Computed values

Formula	Symmetry	Functional	Result
cubic Sc6Au2CO	Fm-3m, cubic	DFT (r2SCAN)	ωp 2.16 eV; rms electron group velocity at EF 1.47 ×10⁵ m/s; electrical resistivity times electron MFP 21.7 ×10⁻¹⁶ Ω m²; charge-current spin polarization Pj -7 %
hexagonal Hf4ZnC2S	P-6m2, hexagonal	DFT (r2SCAN)	ωp 3.63 eV; rms electron group velocity at EF 4.63 ×10⁵ m/s; electrical resistivity times electron MFP 18.5 ×10⁻¹⁶ Ω m²; ωp,min 1.70 eV; ħω_p (max) 4.28 eV; ρλ along the most favorable axis 13.8 ×10⁻¹⁶ Ω m²
Rb3PaNp2Te6	C2/m	r2SCAN+rVV10	ωp 0.79 eV; rms electron group velocity at EF 1.34 ×10⁵ m/s; electrical resistivity times electron MFP 126 ×10⁻¹⁶ Ω m²; ωp,min 0.56 eV; ħω_p (max) 0.93 eV; ρλ along the most favorable axis 83.4 ×10⁻¹⁶ Ω m²
tetragonal Zr5Co2Ir	I4/mcm, tetragonal	DFT (r2SCAN)	ωp 2.43 eV; rms electron group velocity at EF 2.24 ×10⁵ m/s; electrical resistivity times electron MFP 20.2 ×10⁻¹⁶ Ω m²; ωp,min 2.34 eV; ħω_p (max) 2.62 eV; ρλ along the most favorable axis 17.9 ×10⁻¹⁶ Ω m²
orthorhombic Ca3Zn4Ge4	Immm, orthorhombic	DFT (r2SCAN)	ωp 3.34 eV; rms electron group velocity at EF 6.25 ×10⁵ m/s; electrical resistivity times electron MFP 29.0 ×10⁻¹⁶ Ω m²; ωp,min 1.40 eV; ħω_p (max) 4.04 eV; ρλ along the most favorable axis 20.2 ×10⁻¹⁶ Ω m²
cubic La3Ni3Bi4	I-43d, cubic	DFT (r2SCAN)	ωp 1.37 eV; rms electron group velocity at EF 1.43 ×10⁵ m/s; electrical resistivity times electron MFP 44.2 ×10⁻¹⁶ Ω m²
orthorhombic Y6NiPd	Pmc2_1, orthorhombic	DFT (r2SCAN)	ωp 1.29 eV; rms electron group velocity at EF 1.48 ×10⁵ m/s; electrical resistivity times electron MFP 47.9 ×10⁻¹⁶ Ω m²; ωp,min 1.21 eV; ħω_p (max) 1.41 eV; ρλ along the most favorable axis 40.5 ×10⁻¹⁶ Ω m²
orthorhombic BaZnBi3	Pmn2_1, orthorhombic	r2SCAN+rVV10	ωp 3.38 eV; rms electron group velocity at EF 6.41 ×10⁵ m/s; electrical resistivity times electron MFP 28.8 ×10⁻¹⁶ Ω m²; ωp,min 2.74 eV; ħω_p (max) 4.31 eV; ρλ along the most favorable axis 18.3 ×10⁻¹⁶ Ω m²
hexagonal Hf6FeTe2	P-62m, hexagonal	DFT (r2SCAN)	ωp 3.30 eV; rms electron group velocity at EF 4.14 ×10⁵ m/s; electrical resistivity times electron MFP 19.2 ×10⁻¹⁶ Ω m²; ωp,min 1.71 eV; ħω_p (max) 5.18 eV; ρλ along the most favorable axis 7.97 ×10⁻¹⁶ Ω m²
Sc2SbTe	P4/mmm	r2SCAN+rVV10	ωp 4.13 eV; rms electron group velocity at EF 5.97 ×10⁵ m/s; electrical resistivity times electron MFP 17.6 ×10⁻¹⁶ Ω m²; ωp,min 4.07 eV; ħω_p (max) 4.25 eV; ρλ along the most favorable axis 17.3 ×10⁻¹⁶ Ω m²
monoclinic AgMn2Se4	P2/m, monoclinic	DFT (r2SCAN)	ωp 2.61 eV; rms electron group velocity at EF 4.31 ×10⁵ m/s; electrical resistivity times electron MFP 33.1 ×10⁻¹⁶ Ω m²; ωp,min 2.35 eV; ħω_p (max) 2.84 eV; ρλ along the most favorable axis 29.4 ×10⁻¹⁶ Ω m²
tetragonal Sc2GaSn3	I4_1/amd, tetragonal	DFT (r2SCAN)	ωp 4.50 eV; rms electron group velocity at EF 6.31 ×10⁵ m/s; electrical resistivity times electron MFP 16.7 ×10⁻¹⁶ Ω m²; ωp,min 2.84 eV; ħω_p (max) 5.13 eV; ρλ along the most favorable axis 13.1 ×10⁻¹⁶ Ω m²